DFT results

[r²SCAN + spin-orbit coupling] Ca4CdSe5 (R-3m): valence-band spin splitting = 0.00 meV, coefficient α of the SOC-induced valence-band spin splitting = 0.00 eV Å, energy separation of the spin-split conduction bands = 0.00 meV, coefficient α of the linear-in-k spin splitting in the conduction band = 0.00 eV Å
[r²SCAN + spin-orbit coupling] PbPtPuO6 (P-31c): valence-band spin splitting = 0.00 meV, coefficient α of the SOC-induced valence-band spin splitting = 0.00 eV Å, energy separation of the spin-split conduction bands = 0.00 meV, coefficient α of the linear-in-k spin splitting in the conduction band = 0.00 eV Å
[r²SCAN + spin-orbit coupling] KGaC2O6 (R-3, no. 148): valence-band spin splitting = 0.00 meV, coefficient α of the SOC-induced valence-band spin splitting = 0.00 eV Å, energy separation of the spin-split conduction bands = 0.00 meV, coefficient α of the linear-in-k spin splitting in the conduction band = 0.00 eV Å
[r²SCAN + spin-orbit coupling] Cs2CdSnCl6 (Fm-3m): valence-band spin splitting = 0.00 meV, coefficient α of the SOC-induced valence-band spin splitting = 0.00 eV Å, energy separation of the spin-split conduction bands = 0.00 meV, coefficient α of the linear-in-k spin splitting in the conduction band = 0.00 eV Å
[r²SCAN + spin-orbit coupling] LiGe3P3 (Pmc21, no. 26): valence-band spin splitting = 0.00 meV, energy separation of the spin-split conduction bands = 0.00 meV
[r²SCAN + spin-orbit coupling] zirconium(IV) selenide (P21/m, no. 11): valence-band spin splitting = 0.00 meV, coefficient α of the SOC-induced valence-band spin splitting = 0.00 eV Å, energy separation of the spin-split conduction bands = 0.00 meV, coefficient α of the linear-in-k spin splitting in the conduction band = 0.00 eV Å
[r²SCAN + spin-orbit coupling] HgPbBaO2I2 (Cm, no. 8): valence-band spin splitting = 150 meV, coefficient α of the SOC-induced valence-band spin splitting = 0.82 eV Å, energy separation of the spin-split conduction bands = 630 meV
[r²SCAN + spin-orbit coupling] BaBiZnF7 (P21/c): valence-band spin splitting = 0.00 meV, coefficient α of the SOC-induced valence-band spin splitting = 0.00 eV Å, energy separation of the spin-split conduction bands = 0.00 meV, coefficient α of the linear-in-k spin splitting in the conduction band = 0.00 eV Å
[r²SCAN + spin-orbit coupling] Al2Rb3As3 (P21/m, no. 11): valence-band spin splitting = 0.00 meV, coefficient α of the SOC-induced valence-band spin splitting = 0.00 eV Å, energy separation of the spin-split conduction bands = 0.00 meV, coefficient α of the linear-in-k spin splitting in the conduction band = 0.00 eV Å
[r²SCAN + spin-orbit coupling] I-Cu2MoS4 (I-42m): valence-band spin splitting = 0.00 meV, coefficient α of the SOC-induced valence-band spin splitting = 0.05 eV Å, energy separation of the spin-split conduction bands = 0.00 meV, coefficient α of the linear-in-k spin splitting in the conduction band = 0.11 eV Å
[r²SCAN + spin-orbit coupling] MoCu2O4 (Fddd, no. 70): valence-band spin splitting = 0.00 meV, coefficient α of the SOC-induced valence-band spin splitting = 0.00 eV Å, energy separation of the spin-split conduction bands = 0.00 meV, coefficient α of the linear-in-k spin splitting in the conduction band = 0.00 eV Å
[r²SCAN + spin-orbit coupling] Cs5PTe (P4/mmm, no. 123): valence-band spin splitting = 0.00 meV, coefficient α of the SOC-induced valence-band spin splitting = 0.00 eV Å, energy separation of the spin-split conduction bands = 0.00 meV, coefficient α of the linear-in-k spin splitting in the conduction band = 0.00 eV Å
[r²SCAN + spin-orbit coupling] BiAc2Rb3Se6 (C2/m, no. 12): valence-band spin splitting = 0.00 meV, coefficient α of the SOC-induced valence-band spin splitting = 0.00 eV Å, energy separation of the spin-split conduction bands = 0.00 meV, coefficient α of the linear-in-k spin splitting in the conduction band = 0.00 eV Å
[r²SCAN + spin-orbit coupling] Li2Sr8B22O43H2 (P-1, no. 2): valence-band spin splitting = 0.00 meV, coefficient α of the SOC-induced valence-band spin splitting = 0.00 eV Å, energy separation of the spin-split conduction bands = 0.00 meV, coefficient α of the linear-in-k spin splitting in the conduction band = 0.00 eV Å
[r²SCAN + spin-orbit coupling] BiS2H (Pnma, no. 62): valence-band spin splitting = 0.00 meV, coefficient α of the SOC-induced valence-band spin splitting = 0.00 eV Å, energy separation of the spin-split conduction bands = 0.00 meV, coefficient α of the linear-in-k spin splitting in the conduction band = 0.00 eV Å
[r²SCAN + spin-orbit coupling] CaLuAgS3 (C2/m): valence-band spin splitting = 0.00 meV, coefficient α of the SOC-induced valence-band spin splitting = 0.00 eV Å, energy separation of the spin-split conduction bands = 0.00 meV, coefficient α of the linear-in-k spin splitting in the conduction band = 0.00 eV Å